Simulation summary

formula; space group; case; theory; surface energy [J/m²]
RbCOF3; P21/c; (100) surface; r2SCAN+rVV10; 0.23
BaCdBi2 (101); I4/mmm; -; r2SCAN; 0.47
BaIn2Sb4 (001); Pnma; -; r2SCAN+rVV10; 0.45
Mg5Ga6 (041); Cmmm; -; r2SCAN; 0.68
Ti2MoIr; Fm-3m; (110) surface; r2SCAN; 2.64
Ti2NbBi (101); P42/mmc; -; LDA; 1.76
holmium hexaboride (HoB6); Pm-3m; (211) slab; r2SCAN; 1.82
transjordanite (dinickel phosphide); -; (10-11) slab, spin polarization neglected; r2SCAN; 1.23